Simulation summary

A neutral Fe monovacancy in CdFe$_{2}$O$_{4}$ (cadmium iron oxide) (I4$_{1}$/amd) (28-atom cell) was studied in PBEsol (remark: doubtful: the moment doesn't fit the electron count, so bands are partly filled on this k-mesh), where its calculated highest occupied to lowest unoccupied eigenvalue gap equals 0.000 eV.
A neutral Te interstitial in CdHg$_{2}$ZnTe$_{4}$ (P$\bar{4}$m2) (32-atom cell) was studied in PBEsol, where its calculated highest occupied to lowest unoccupied eigenvalue gap equals 0.134 eV.